First-principles data

When Mn2Fe3Pd3Ni2 (P4mm) is calculated with PBEsol (remark: not the ground state), the polycrystalline transverse sound velocity is 2.853 km/s and the θ_D^el is 407.7 K.
When Nb8Mn5Fe3 (Pm-3m) is calculated with PBEsol, the polycrystalline transverse sound velocity is 2.989 km/s and the θ_D^el is 416.0 K.
When Ag₃CuGe₄P₄S₄ (R3m) is calculated with PBEsol, the polycrystalline transverse sound velocity is 2.348 km/s and the θ_D^el is 287.1 K.
When MnCo3Fe6Ni6 (I4mm) is calculated with MEAM (force field), the polycrystalline transverse sound velocity is 2.785 km/s and the θ_D^el is 413.5 K.
We ran PBEsol on Cd₂HgPbSe₄ (I-42m) and found that its polycrystalline transverse sound velocity is 0.946 km/s and its θ_D^el is 102.2 K.
When AlW₅ (C2/m) is calculated with PBEsol, the polycrystalline transverse sound velocity is 2.750 km/s and the θ_D^el is 366.6 K.
We ran r²SCAN on Au6Sn2BiSb3 (Amm2) and found that its polycrystalline transverse sound velocity is 1.325 km/s and its θ_D^el is 155.2 K.
When MoRh₂Ti₆W₃ (I4mm) is calculated with PET-OMat-S (machine-learned potential), the polycrystalline transverse sound velocity is 2.213 km/s and the θ_D^el is 297.3 K.
When Mg₂OS₄Zn₃ (C2) is calculated with MACE-MPA-0+D3(BJ) (machine-learned potential), the polycrystalline transverse sound velocity is 2.690 km/s and the θ_D^el is 340.6 K.
When Co₄Ge₃Hf₆Si₃ (Amm2) is calculated with SevenNet-0 (machine-learned potential), the polycrystalline transverse sound velocity is 2.038 km/s and the θ_D^el is 273.7 K.
When BCo₂Fe (Pna2₁) is calculated with PET-OMat-S (machine-learned potential), the polycrystalline transverse sound velocity is 3.366 km/s and the θ_D^el is 529.1 K.
When Ag₂HgLa₄Sn (Pmmm) is calculated with PBEsol, the polycrystalline transverse sound velocity is 1.429 km/s and the θ_D^el is 158.7 K.
When Co₄P₄SeTe₃ (Pc) is calculated with SevenNet-0 (machine-learned potential), the polycrystalline transverse sound velocity is 2.215 km/s and the θ_D^el is 292.9 K.
When HfMn₂S₈Zr₂ (C2/m) is calculated with PET-OMat-S (machine-learned potential), the polycrystalline transverse sound velocity is 2.333 km/s and the θ_D^el is 278.6 K.
When Al₁₂Hf₄Sc₃Zr (P1) is calculated with PET-OMat-S (machine-learned potential), the polycrystalline transverse sound velocity is 3.277 km/s and the θ_D^el is 407.7 K.
When Cu8SiGe (P4/m) is calculated with PET-OMAD-S (machine-learned potential), the polycrystalline transverse sound velocity is 2.173 km/s and the θ_D^el is 320.6 K.